compound & system & method & remark & shortest Al–Al bond length [Å] & longest Al–Al bond [Å] & d(Al–C_ads) [Å] \\
\hline
clean Al(111) & surface Al atom (bonded to 8 Al, and to C of the adsorbate; 0.1 Å below the adsorbate-free surface's top heavy atom; one of 3 alike) beside reacted hexafluorobutadiene (split into 2 × F (on Al) and C4F4 (on Al)), adsorbate coverage of 0.91 per nm² & r2SCAN+rVV10 & other products may be lower & 2.69 & 2.93 & 1.98 \\